Task: estimate the HSE result for Ti-site Mg next to an O vacancy in rutile (TiO2) (charge -1, spin 1/2, about C1 symmetry, nucleus: O with 2 Ti at 1.83 to 1.97 Å and 1 Mg at 1.97 Å, 1.97 Å from the atom with the most spin).
Answer: principal component of A(¹⁷O) with the smallest absolute value 1.77 MHz, intermediate-magnitude principal value of the ¹⁷O hyperfine tensor 2.80 MHz, largest-magnitude principal value of the ¹⁷O hyperfine tensor 3.72 MHz and A_iso^core(¹⁷O) -1.53 MHz

Q: What does PBEsol ΔSCF on HSE06 geometries give for an O atom (bonded to 3 Al at 1.74 to 1.92 Å; 2.2 Å from the defect's centre; 5.0 Å into the amorphous Al2O3 from the interface at the Si face (0001) of 4H-SiC) at an O vacancy (charge +2; 5.3 Å into the amorphous Al2O3 from the interface at the C face (000-1) of 4H-SiC) in a stack of 4H-SiC(0001)/Al2O3 interface structure (remark: atoms' shifts narrowly missed their lab check; one small model of the interface; includes a wider rearrangement of the stack; not converged with the cell's size)?
A: The O 1s BE shift (reference: mean peak position inside the amorphous Al2O3, defect absent) is 0.93 eV and the O 1s ΔBE (initial-state part, ref. mean BE inside a-Al2O3 without the defect) is 0.99 eV.

Q: What does DD-RSH-CAM give for vanadium (V, which isn't a vacancy) on Mo's site in 3R-MoS2 (R3m)?
A: The nearest-neighbour distance dNN of V (neighbour: S), charge -1 is 2.33 Å and the off-center displacement of V (charge state -1) is 0.00 Å.

Q: What does HSE06 on r2SCAN geometries give for an O atom (bonded to 3 Ga and 1 Zn; 2.91 Å from the defect) at an O vacancy (charge 0; the missing O was bonded to 1 Ga and 3 Zn; nearest metals Zn at 1.6 Å, Zn at 1.6 Å, Zn at 1.9 Å, Ga at 2.2 Å and Ga at 3.2 Å) in a-Ga-Zn-O (cation ratio Ga:Zn = 1:1) (remark: such values missed their lab check; a learned potential made the glass)?
A: The ¹⁷O NMR quadrupolar coupling parameter C_Q is 3.07 MHz.